Simulation summary

Task: estimate the optB88-vdW result for Ti2WCo3Al2Ge (Pm, No. 6) (remark: doubtful: it includes the strain energy of another functional's geometry).
Answer: E_mix (ref. Ti2WCo3Ge3 and Ti2WCo3Al3, both Amm2) -8.684 meV per atom